crystal	symmetry	theory	remark	mixing energy relative to In3AlP4 and Ga3AlP4 in the I-42m structure [meV per atom]
InGa2AlP4	C2	r2SCAN+D3(BJ)	doubtful: it includes the strain energy of another functional's geometry	10.84